Calculated properties

* Au3SnBiSb (Cmcm): optB88-vdW (remark: doubtful: the cell and its end members may not have kept one structure) mixing energy relative to Au3SnSb2 and Au3SnBi2 in the I4/mmm structure 4.133 meV/atom